{"compound": "TlMn3S6", "space_group": "P-3m1", "method": "r²SCAN+rVV10", "occupied S 3p band centre relative to EF [eV]": -3.62}